- Fe₂ZnAl(100) surface (space group #119), 7.2 Å film: PET-OMat-S (machine-learned potential) surface energy 1.83 J/m²
- Pb₂O₃ (dilead trioxide), (001)-cut slab, about 9 Å thick, with Si for the outermost Pb: HSE06 calculated band gap 0.69 eV
- AlB₂ (aluminium diboride) (space group #191), substitutional hafnium impurity at the aluminum site, 1 in 18: r2SCAN (remark: doubtful) substitution energy -1.88 eV
- InGa2Al3P6 (space group C2), (100) surface, 17.6 Å film: HSE06 surface energy 0.90 J/m²
- RhPt₅Pd₄ (space group #123): r2SCAN lattice constant a 2.762 Å, lattice constant c 19.60 Å, density 16.70 g/cm³, mean distance to the nearest neighbour 2.749 Å, shortest distance between two atoms 2.717 Å
- Cu₂TeBr₆ (space group #148), neutral vacancy on the copper sublattice, 36-atom cell: r²SCAN+D3(BJ) mean outward shift of the defect site's first shell of neighbours -0.009 Å, largest shift of a host atom 0.118 Å
- Ge6Si5C3 (space group Cm), N substituting for C (next to 4 Ge), 1 in 6: BEEF-vdW (remark: doubtful: it includes the strain energy of another functional's geometry) substitution energy -0.14 eV
- IrPd₃Al₄ (space group #146): PBEsol density of states within about 0.4 eV of the Fermi level 0.387 states/eV per atom
- Cd₂HgO₃(101̄0) surface (space group #166), 5.9 Å film: HSE06 (remark: doubtful: it includes the strain energy of another functional's geometry) surface energy 0.57 J/m²
- Pb5S4Te (space group Immm), (100) surface, 8.5 Å film: PBEsol surface energy 0.34 J/m²
- Y₂PtSi(010) surface (space group #38), 4.0 Å film: r2SCAN ionization potential 2.19 eV
- TaPd2Cu (space group P4/mmm): EAM (force field) volume 15.1 Å³ per atom